{"formula": "Ag1 Ba2 F1 O2", "sg": "R-3m", "xc": "HSE06", "compression modulus [GPa]": 48}
{"formula": "ordered YAl0.5Ga0.5WO6", "sg": "P-3", "xc": "PBEsol", "compression modulus [GPa]": 103}
{"formula": "Hf2 Pt3 Sc1", "sg": "P4/mmm", "xc": "PET-OMAD-S (machine-learned potential)", "compression modulus [GPa]": 147}
{"formula": "Cu2SnS2Se", "sg": "Cmc21", "xc": "PBEsol", "compression modulus [GPa]": 73}
{"formula": "Ba2 F1 O3 Sc1", "sg": "P4/nmm", "xc": "SevenNet-l3i5+D3(BJ) (machine-learned potential)", "compression modulus [GPa]": 83}
{"formula": "Ge1 La4 O4 Pb3", "sg": "I4mm", "xc": "PBEsol", "compression modulus [GPa]": 64}
{"formula": "Ru2 Ti1", "sg": "Fd-3m", "xc": "HISS+SOC", "compression modulus [GPa]": 263}
{"formula": "Ir2 Rh1 W1", "sg": "Cmcm", "xc": "PBEsol", "compression modulus [GPa]": 365}
{"formula": "Ga1 In1 S4 Zn1", "sg": "I-4", "xc": "MACE-MPA-0 (machine-learned potential)", "compression modulus [GPa]": 43}
{"formula": "rock-salt SnP", "xc": "PBEsol", "compression modulus [GPa]": 84}
{"formula": "Cu1 Ni1 Zr4", "sg": "Cmmm", "xc": "MACE-MPA-0 (machine-learned potential)", "compression modulus [GPa]": 116}
{"formula": "Cu1 Ga1 Sc1 Ti1", "sg": "P4mm", "xc": "MACE-MPA-0 (machine-learned potential)", "remark": "doubtful: it relaxed to a cell whose proportions differ from the given one's by over 8%", "compression modulus [GPa]": 90}